Simulation summary

| Compound | Case | Theory | Remark | Result |
|---|---|---|---|---|
| GaP | Rh on the Ga site (Rh$_{\mathrm{Ga}}$), charge +2, atom: P with 1 Rh at 2.27 Å and 3 Ga at 2.42 to 2.43 Å, 2.3 Å from the defect | r2SCAN ΔSCF | such values missed their lab check, which had only other elements; one k-point can split like atoms by about 0.3 eV; less sure, as charge may have moved towards the hole | P 2p core-level shift (CLS) referenced to the ideal bulk crystal 0.92 eV; screening contribution to the P 2p binding-energy shift with respect to the pristine crystal -0.32 eV |
| InP | Mg-O pair (Mg$_{\mathrm{In}}$–O$_{\mathrm{P}}$), charge 0, atom: P with 3 In at 2.53 to 2.56 Å and 1 Mg at 2.57 Å, 2.6 Å from the defect | r2SCAN ΔSCF | such values missed their lab check, which had only other elements; one k-point can split like atoms by about 0.3 eV | P 2p core-level shift (CLS) referenced to the ideal bulk crystal -0.36 eV; initial-state contribution to the P 2p core-level shift relative to the perfect crystal -0.42 eV; screening contribution to the P 2p binding-energy shift with respect to the pristine crystal 0.06 eV |